Computed values

Q: What does r²SCAN+U+rVV10 give for triclinic Ca<sub>7</sub>MnTaW<sub>7</sub>O<sub>32</sub> in P1 (element: O)?
A: The energy to create one oxygen vacancy on a crystal facet is 3.70 eV.

Q: What does DFT-r2SCAN give for trigonal LaNb<sub>7</sub>O<sub>19</sub> in P321?
A: The energy to create one oxygen vacancy on a crystal facet is 4.14 eV.

Task: estimate the r²SCAN+U with 0 eV on W result for tetragonal tungstia in P4/ncc (element: O, u: W 0).
Answer: energy to create one oxygen vacancy on a crystal facet 4.43 eV

Task: estimate the r²SCAN+U result for rhombohedral TiV<sub>4</sub>O<sub>12</sub> in R-3 (element: O).
Answer: energy to create one oxygen vacancy on a crystal facet 1.55 eV

Q: What does DFT-r2SCAN give for BiMgTaO6 in P42nm (element: O)?
A: The energy to create one oxygen vacancy on a crystal facet is -1.21 eV.

Task: estimate the r²SCAN+U result for monoclinic SrMn(PO<sub>4</sub>)<sub>2</sub> in C2/m (element: O, face: (0 0 1)).
Answer: energy to create one oxygen vacancy on a crystal facet 3.05 eV

Q: What does DFT-r2SCAN give for orthorhombic CoVO<sub>4</sub> in Cmcm (element: O)?
A: The energy to create one oxygen vacancy on a crystal facet is -2.01 eV.

Q: What does r²SCAN+U give for B-divanadium pentoxide in C2/c (element: O, face: (1 0 0))?
A: The energy to create one oxygen vacancy on a crystal facet is 1.85 eV.

Q: What does DFT-r2SCAN give for orthorhombic BaPaTaO<sub>6</sub> in Pna2<sub>1</sub> (element: O)?
A: The energy to create one oxygen vacancy on a crystal facet is 5.61 eV.

Task: estimate the r²SCAN+U result for triclinic BeV<sub>2</sub>O<sub>6</sub> in P-1 (element: O).
Answer: energy to create one oxygen vacancy on a crystal facet 4.60 eV

Q: What does DFT-r2SCAN give for tetragonal Ba<sub>2</sub>CuUO<sub>6</sub> in I4/m (element: O)?
A: The energy to create one oxygen vacancy on a crystal facet is 2.54 eV.

Q: What does DFT-r2SCAN give for BiNb5O15 in P-1 (element: O)?
A: The energy to create one oxygen vacancy on a crystal facet is -0.63 eV.

Task: estimate the DFT-r2SCAN result for monoclinic KBa<sub>5</sub>BiZn<sub>3</sub>Ge<sub>5</sub>O<sub>21</sub> in P2<sub>1</sub> (element: O).
Answer: energy to create one oxygen vacancy on a crystal facet -0.92 eV

Task: estimate the DFT-r2SCAN result for trigonal Sm<sub>2</sub>Te<sub>3</sub>O<sub>12</sub> in P-3m1 (element: O, face: (0 0 1)).
Answer: energy to create one oxygen vacancy on a crystal facet 1.45 eV

Task: estimate the r²SCAN+U result for rhombohedral lead nickelate in R3c (element: O).
Answer: energy to create one oxygen vacancy on a crystal facet 0.21 eV

Q: What does r²SCAN+U give for monoclinic AgVO<sub>4</sub> in C2/c (element: O)?
A: The energy to create one oxygen vacancy on a crystal facet is -0.65 eV.

Q: What does r²SCAN+U give for orthorhombic magnesium wolframate in Cmmm (element: O)?
A: The energy to create one oxygen vacancy on a crystal facet is 4.35 eV.

Q: What does DFT-r2SCAN give for Ag6Mo2O9 in R-3m (element: O)?
A: The energy to create one oxygen vacancy on a crystal facet is -0.16 eV.

Task: estimate the DFT-r2SCAN result for orthorhombic NKN in Amm2 (element: O).
Answer: energy to create one oxygen vacancy on a crystal facet 5.54 eV

Q: What does DFT-r2SCAN give for monoclinic Sr<sub>2</sub>CoMnSi<sub>2</sub>O<sub>10</sub> in P2<sub>1</sub>/c?
A: The energy to create one oxygen vacancy on a crystal facet is 0.54 eV.

Q: What does r²SCAN+U give for Mn2TiO6 in P42/mnm (element: O)?
A: The energy to create one oxygen vacancy on a crystal facet is -0.11 eV.

Q: What does DFT-r2SCAN give for KBa3BiZn2Ge3O14 in P21 (element: O, face: (0 0 1))?
A: The energy to create one oxygen vacancy on a crystal facet is 0.58 eV.

Task: estimate the r²SCAN+U with 0 eV on W result for monoclinic W<sub>2</sub>O<sub>3</sub>(PO<sub>4</sub>)<sub>2</sub> in P2<sub>1</sub>/c (element: O, u: W 0).
Answer: energy to create one oxygen vacancy on a crystal facet 3.27 eV

Q: What does r²SCAN+U give for monoclinic NaMo<sub>2</sub>(PO<sub>4</sub>)<sub>3</sub> in C2 (element: O)?
A: The energy to create one oxygen vacancy on a crystal facet is 3.49 eV.